Simulation summary

crystal  space group  theory  perceptual lightness L*  CIE a*  CIELAB yellow-blue coordinate b*  CIELAB chroma C*
LaGaSb2  C2221  r2SCAN+rVV10  75  0.00  -1  1
H$_{5}$Pa$_{2}$  Ibam, #72  r2SCAN  74  6  15  17
Ag$_{2}$MgSrZn$_{2}$  P-3m1, #164  r2SCAN  86  10  8  13
Au$_{7}$In$_{2}$Sr$_{2}$  C2/m, #12  r2SCAN  86  -2  8  8